CoNiCu [P3m1]; r2SCAN; minimum Co–Ni interatomic distance 2.46 angstrom; NN Cu–Cu separation 2.48 angstrom